Compound  Space group  Functional  Result
Al6PAsSb4  No. 1  r2SCAN+rVV10  theoretical widest DOS gap near the Fermi level E_F 1.102 eV; theoretical gap between the highest occupied and lowest unoccupied levels 1.102 eV
CoCuInSb  Pmn21  r2SCAN  bulk elastic modulus 113 GPa